Simulation summary

Within r²SCAN, the N(O) defect in m-ZrO2 (on the O site with 3 Zr neighbours at a mean 2.09 Å, net spin 1 μB at charge 0 and 0 μB at charge -1, in a metastable form at charge -1) (remark: one charge is never the lowest (negative U); the host also self-traps holes; such barriers missed their lab check, and real ones can be far lower) is found to have a Marcus capture barrier (hole capture at charge -1) of 0.02 eV.
Within DD-r2SCAN, the Sn(P) defect in cubic GaP (net spin 2 μB at charge +1 and 1 μB at charge 0) (remark: the spin is unsure; such barriers missed their lab check, and real ones can be far lower) is found to have a Marcus capture barrier (hole capture at charge 0) of 0.01 eV.
Within DD-r2SCAN, C(i)–S(C) in 4H-SiC (on the quasi-cubic site of C, net spin 1 μB at charge +3 and 0 μB at charge +2, in a metastable form at charge +2) (remark: the pair isn't bound at some charges; other motions may carry the capture; such barriers missed their lab check, and real ones can be far lower) is found to have a Marcus capture barrier (electron capture at charge +3) of 1.11 eV.
V(O)–Mg(Hf) in HfZrO4 (space group Pc) (on the O site with 2 Hf + 1 Zr neighbours at a mean 2.11 Å, net spin 0 μB at charge +2 and 1 μB at charge +1) was studied in DD-r2SCAN (remark: one charge is never the lowest (negative U); one vibration describes it poorly; the host also self-traps holes; from an extrapolated curve; such barriers missed their lab check, and real ones can be far lower), where its Marcus capture barrier (hole capture at charge +1) equals 0.36 eV.
Within r²SCAN, V(In)–N(O) in bixbyite In2O3 (space group Ia-3) (on the In site with 6 O neighbours at a mean 2.19 Å, net spin 1 μB at charge +3 and 0 μB at charge +2) (remark: it has rearranged away from the named sites; one charge is never the lowest (negative U); the same atoms are lower as another defect; one charge would lose its carrier to a band; the host also self-traps holes; from an extrapolated curve; such barriers missed their lab check, and real ones can be far lower) is found to have a Marcus capture barrier (hole capture at charge +2) of 0.36 eV.
The Sb(Ga) defect in beta-Ga2O3 (on the Ga site with 6 O neighbours at a mean 2.00 Å, net spin 1 μB at charge +1 and 0 μB at charge 0) was studied in HISS (remark: one charge is never the lowest (negative U); such barriers missed their lab check, and real ones can be far lower), where its Marcus capture barrier (electron capture at charge +1) equals 0.00 eV.
Within r²SCAN, the Cl(C) defect in cubic C (space group Fd-3m) (net spin 2 μB at charge +1 and 3 μB at charge 0) (remark: the spin is unsure; the carrier changes its orbital on the way; such barriers missed their lab check, and real ones can be far lower) is found to have a Marcus capture barrier (electron capture at charge +1) of 0.90 eV and a Marcus capture barrier (hole capture at charge 0) of 0.68 eV.
Within DD-r2SCAN, a substitutional Mn impurity at the Y site in C-type yttrium oxide (on the Y site with 6 O neighbours at a mean 2.28 Å, net spin 3 μB at charge +1 and 4 μB at charge 0) (remark: the carrier changes its orbital on the way; such barriers missed their lab check, and real ones can be far lower) is found to have a Marcus capture barrier (electron capture at charge +1) of 1.25 eV.
The Ni(Al) defect in sapphire (Al2O3) (net spin 1 μB at charge 0 and 2 μB at charge -1) was studied in r²SCAN (remark: such barriers missed their lab check, and real ones can be far lower), where its Marcus capture barrier (hole capture at charge -1) equals 0.12 eV.
Within HSE06, H(i)–N(O) in low quartz (SiO2) (net spin 1 μB at charge -1 and 0 μB at charge -2, in a metastable form at charge -2) (remark: one charge is never the lowest (negative U); the pair isn't bound at some charges; the carrier changes its orbital on the way; one vibration describes it poorly; from an extrapolated curve; such barriers missed their lab check, and real ones can be far lower) is found to have a Marcus capture barrier (electron capture at charge -1) of 0.20 eV and a Marcus capture barrier (hole capture at charge -2) of 0.87 eV.
Ti(Si)–C(Si) in beta-Si3N4 (net spin 1 μB at charge -1 and 0 μB at charge -2, in a metastable form at charge -2) was studied in HSE06 (remark: it has rearranged away from the named sites; a lower electronic state was found; the carrier changes its orbital on the way; one vibration describes it poorly; such barriers missed their lab check, and real ones can be far lower), where its Marcus capture barrier (electron capture at charge -1) equals 0.02 eV and its Marcus capture barrier (hole capture at charge -2) equals 1.08 eV.
The S(O) defect in alpha-quartz GeO2 (net spin 0 μB at charge +2 and 1 μB at charge +1, in a metastable form at charge +2) was studied in HSE06 (remark: the same atoms are lower as another defect; a lower electronic state was found; other motions may carry the capture; the carrier changes its orbital on the way; one vibration describes it poorly; such barriers missed their lab check, and real ones can be far lower), where its Marcus capture barrier (electron capture at charge +2) equals 0.25 eV.